{"formula": "Li₄Ti₄Pt₄Al₃Ga", "sg": "I4mm", "xc": "r2SCAN meta-GGA", "remark": "doubtful: the cell and its end members may not have kept one structure", "mixing energy relative to LiTiPtGa and LiTiPtAl in the P4/nmm structure [meV/atom]": 1.033}
{"formula": "Li₄Ti₄Pt₄AlGa₃", "sg": "I4mm", "xc": "PET-OMAD-S (machine-learned potential)", "remark": "doubtful: the cell and its end members may not have kept one structure", "mixing energy relative to LiTiPtGa and LiTiPtAl in the P4/nmm structure [meV/atom]": -0.265}